Simulation summary

With MACE-MPA-0 (machine-learned potential), we obtain for tetragonal zinc cobalt nitride Zn3CoN (space group P4/mmm) (remark: doubtful: the cell and its end members may not have kept one structure) an E_mix (ref. Co4N and Zn4N, both Pm-3m) of -13.74 meV per atom.